First-principles data

Si₂H₆ adsorbate on the Ni/Si-terminated NiSi(111) slab with a pre-existing Si adlayer of 2.6 atoms nm⁻², 1.16 nm² cell by rev-vdW-DF2 -> Si-H bond length within the adsorbate 1.50 Å, Si-Si bond length within the adsorbate 2.35 Å
amorphous Al₂O₃ film surface with an areal OH density of 7.2/nm², reaction O-H* + SiH3Cl → O-SiH2Cl* + H2, 1.11 nm² cell by ωB97M-V//r2SCAN+rVV10 (remark: not checked against measurements; one patch of a glass that a learned potential made; other bonds change too; the slab has a lower form) -> reaction energy (from the separated reactants to the adsorbed products) -1.30 eV, reaction energy (from the separated reactants to the separated products) -1.18 eV, desorption energy of the gaseous product 0.12 eV